Computed values

With hybrid DFT (HSE06), we obtain for the Ga_Si-Cr_i associate in Si (charge 0, spin 5/2, about C3v symmetry, nucleus: Si with 4 Si at 2.35 to 2.36 Å, 4.55 Å from the atom with the most spin, mean of 3 alike) (remark: the isotropic part lacks core polarization) a ²⁹Si principal hyperfine coupling constant (smallest in magnitude) of -2.42 MHz, a middle principal silicon-29 HFC value by magnitude of -2.56 MHz and a largest-magnitude principal value of the ²⁹Si hyperfine tensor of -3.05 MHz. Calculations on Al on Si's site next to Be on Si's site in 4H-SiC (P63mc) (4H polytype, charge 0, spin 1/2, on the hexagonal site of Si and the quasi-cubic site of Si, about Cs symmetry, nucleus: Si with 4 C at 1.87 to 1.90 Å, 1.87 Å from the atom with the most spin, mean of 2 alike, the higher in isotropic coupling's size of 2 such) with hybrid DFT (HSE06) (remark: the ground state is unsure; may be spin-contaminated; the isotropic part lacks core polarization) yield a ²⁹Si principal hyperfine coupling constant (smallest in magnitude) of 19.1 MHz, a middle principal silicon-29 HFC value by magnitude of 19.9 MHz and a largest-magnitude principal value of the ²⁹Si hyperfine tensor of 21.0 MHz. Calculations on the C_Si-Ge_Si associate in β-Si3N4 (P6_3/m) (charge -1, spin 1/2, about C1 symmetry, nucleus: Si with 4 N at 1.72 to 1.75 Å, 2.75 Å from the atom with the most spin) with hybrid DFT (HSE06) (remark: the isotropic part lacks core polarization) yield a ²⁹Si principal hyperfine coupling constant (smallest in magnitude) of -42.7 MHz, a middle principal silicon-29 HFC value by magnitude of -43.1 MHz and a largest-magnitude principal value of the ²⁹Si hyperfine tensor of -49.6 MHz. Calculations on Tc on Si's site in zinc-blende SiGe (F-43m) (an ordered alloy, charge 0, spin 1/2, about D2d symmetry, nucleus: Si with 4 Ge at 2.40 Å, 7.85 Å from the atom with the most spin, mean of 8 alike) with hybrid DFT (HSE06) (remark: the isotropic part lacks core polarization) yield a ²⁹Si principal hyperfine coupling constant (smallest in magnitude) of 0.52 MHz, a middle principal silicon-29 HFC value by magnitude of 0.53 MHz and a largest-magnitude principal value of the ²⁹Si hyperfine tensor of 0.98 MHz.